At the DFT-LDA level, Ca_{Y} in Co₂ZrY (space group P4/mmm, no. 123) (1 in 8) shows a N(E) within ~0.4 eV of EF of 0.888 states/eV per atom, a spin polarization near the Fermi level of -3.53 %, a net μ_spin per cell of 3.732 Bohr magnetons and a largest on-site spin moment of 0.324 Bohr magnetons.
According to GGA-PBEsol, V_{Zr}⁰ (site 2 of 3) in Ga₆Zr₁₀C (space group P3̄1m, no. 162) (34-atom cell) has a N(E) within ~0.4 eV of EF of 0.885 states/eV per atom.
At the HSE level, Ru_{Rh} in NiRh₂MgC (space group P4/mmm, no. 123) (1 in 12) shows a N(E) within ~0.4 eV of EF of 0.305 states/eV per atom.
At the r²SCAN level, Ti₂MoHf₂S₅Se₅ (space group Cm, no. 8) shows a N(E) within ~0.4 eV of EF of 0.228 states/eV per atom, a spin polarization near the Fermi level of 36.69 % and a largest on-site spin moment of 1.317 Bohr magnetons.
According to TASK, Cd substituting for Co in VCo3 (space group Pm-3m) (1 in 24) has a N(E) within ~0.4 eV of EF of 0.864 states/eV per atom.
At the vdW-DF3-opt1 level, Ag substituting for Sn in D019 Ti3Sn (space group P63/mmc) (8.33% Ag) (remark: doubtful: the average over energy may be far from the value at the Fermi level itself, and can even change the other way) shows a N(E) within ~0.4 eV of EF of 1.244 states/eV per atom.
At the HSE level, Mo4As5P (space group Cm) shows a N(E) within ~0.4 eV of EF of 0.261 states/eV per atom and an E_mix (ref. Mo₂P₃ and Mo₂As₃, both C2/m) of -3.881 meV atom⁻¹.
According to r²SCAN, Ba3LaFe2O9 (space group P-3m1) has a N(E) within ~0.4 eV of EF of 0.147 states/eV per atom, a spin polarization near the Fermi level of 86.79 % and a largest on-site spin moment of 2.989 Bohr magnetons.
At the v2-sregTM level, W_{Ti} in ε-dititanium nitride (space group P4₂/mnm, no. 136) (1 in 16) shows a N(E) within ~0.4 eV of EF of 0.492 states/eV per atom.
At the DFT-LDA level, Bᵢ⁰ in Al₆CuTi (space group P4/mmm, no. 123) (32-atom cell) shows a N(E) within ~0.4 eV of EF of 0.490 states/eV per atom.
At the MGGAC level, AlAg₂Au₅ (space group Pbam, no. 55) shows a N(E) within ~0.4 eV of EF of 0.238 states/eV per atom.
At the r2SCAN-L level, La2Pd4NiSb3 (space group P-4m2) shows a N(E) within ~0.4 eV of EF of 0.791 states/eV per atom.
At the GGA-PBEsol level, Zr_{Mn}⁰ in FeMnZrHf (space group F4̄3m, no. 216) (32-atom cell) shows a N(E) within ~0.4 eV of EF of 0.947 states/eV per atom, a net μ_spin per cell of 0.000 Bohr magnetons and a largest on-site spin moment of 0.000 Bohr magnetons.
At the r2SCAN+D4 level, V_{As}⁰ (4-fold site) in Cu₄AgCa₂As₃ (space group P4̄m2, no. 115) (30-atom cell) shows a N(E) within ~0.4 eV of EF of 0.296 states/eV per atom.
According to r2SCAN+SOC, a neutral W vacancy (site 1 of 7) in Ta4NbW11 (space group P-4m2) (32-atom cell) has a N(E) within ~0.4 eV of EF of 0.555 states/eV per atom.
At the rev-vdW-DF2 level, V_{Al}⁰ (site 3 of 3) in Al₁₂Sr (space group I4/mmm, no. 139) (52-atom cell) shows a N(E) within ~0.4 eV of EF of 0.414 states/eV per atom.
At the N12 level, AlCuRh (space group Fmmm, no. 69) (remark: doubtful: it relaxed to a cell whose proportions differ from the given one's by over 8%) shows a N(E) within ~0.4 eV of EF of 0.408 states/eV per atom.
According to GGA-PBEsol, F substituting for O (next to 2 Ru) in Ba2TaRuO6 (space group Cmmm) (1 in 18) (remark: doubtful: it relaxed to a cell whose proportions differ from the given one's by over 8%) has a N(E) within ~0.4 eV of EF of 0.226 states/eV per atom, a spin polarization near the Fermi level of -25.45 %, a net μ_spin per cell of 2.001 Bohr magnetons and a largest on-site spin moment of 0.644 Bohr magnetons.
According to vdW-DF2, V_{S}⁰ (site 5 of 5) in ReMo₃S₅Se₃ (space group Cm, no. 8) (24-atom cell) has a N(E) within ~0.4 eV of EF of 0.390 states/eV per atom.
At the r2SCAN+D3(BJ) level, Sᵢ⁰ in W₃NbS₇Se (space group P3m1, no. 156) (36-atom cell) (remark: doubtful: the cells may differ in a second way, such as a distortion that only some of them made, so their differences needn't come from the stated change) shows a N(E) within ~0.4 eV of EF of 0.211 states/eV per atom.
At the GGA-PBEsol level, V_{Nb}⁰ (site 1 of 3) in Nb₃Ti₄ (space group P2₁/m, no. 11) (28-atom cell) shows a N(E) within ~0.4 eV of EF of 1.510 states/eV per atom.
According to WC, In₄LaSr₃ (space group P4/mmm, no. 123) has a N(E) within ~0.4 eV of EF of 0.615 states/eV per atom.
According to r²SCAN, Bi_{Y} (next to 5 P and 1 Se) in Y₄P₃Se (space group I4/mmm, no. 139) (1 in 16) has a N(E) within ~0.4 eV of EF of 0.212 states/eV per atom.
At the r²SCAN level, Mg_{Sc} in rock salt scandium monosulfide (space group Fm3̄m, no. 225) (1 in 16) shows a N(E) within ~0.4 eV of EF of 0.476 states/eV per atom.
According to HISS, a neutral In vacancy in CoNiInSb (space group Pmma) (32-atom cell) has a N(E) within ~0.4 eV of EF of 0.333 states/eV per atom, a spin polarization near the Fermi level of -6.56 %, a net μ_spin per cell of 15.17 Bohr magnetons and a largest on-site spin moment of 1.810 Bohr magnetons.
According to optB86b-vdW, NiCoFeB₃ (space group Cm, no. 8) has a N(E) within ~0.4 eV of EF of 0.501 states/eV per atom, a spin polarization near the Fermi level of -7.53 % and a largest on-site spin moment of 0.852 Bohr magnetons.
According to r²SCAN, In_{Pb} in PbPdLa (space group P31m, no. 157) (1 in 9) has a N(E) within ~0.4 eV of EF of 0.408 states/eV per atom.
At the HSE level, a neutral Se vacancy in Sc3Bi2Se (space group C2/m) (36-atom cell) shows a N(E) within ~0.4 eV of EF of 0.357 states/eV per atom.
According to GGA-PBEsol, Nb2AlSb3 (space group P-4m2) has a N(E) within ~0.4 eV of EF of 0.287 states/eV per atom.
At the rVV10 level, V_{Se}⁰ (next to 3 Cr) in Cr₂NbSe₆ (space group C2/m, no. 12) (27-atom cell) shows a N(E) within ~0.4 eV of EF of 0.453 states/eV per atom, a spin polarization near the Fermi level of 35.20 %, a net μ_spin per cell of 16.18 Bohr magnetons and a largest on-site spin moment of 2.688 Bohr magnetons.
According to r²SCAN, Ag2CuAl (space group C2/m) has a N(E) within ~0.4 eV of EF of 0.296 states/eV per atom.
According to r²SCAN, TaVMo6 (space group P4/mmm) has a N(E) within ~0.4 eV of EF of 0.495 states/eV per atom.